DFT results

Formula	Symmetry	Theory	Intrinsic σ/τ along the most conductive axis at 600 K [×10¹⁸ per Ω m s]	Intrinsic σ/τ along the most conductive axis at 900 K [×10¹⁸ per Ω m s]	Undoped electrical conductivity normalised by relaxation time τ (second principal axis, 600 K) [×10¹⁸ per Ω m s]	Undoped electrical conductivity normalised by relaxation time τ (second principal axis, 900 K) [×10¹⁸ per Ω m s]	Smallest principal value of intrinsic σ/τ at 600 K [×10¹⁸ per Ω m s]	Smallest principal value of intrinsic σ/τ at 900 K [×10¹⁸ per Ω m s]
K3BaCu7S6	C2/m, monoclinic	HSE06 + SOC	0.00024	0.015	0.00023	0.015	1.4e-05	0.00084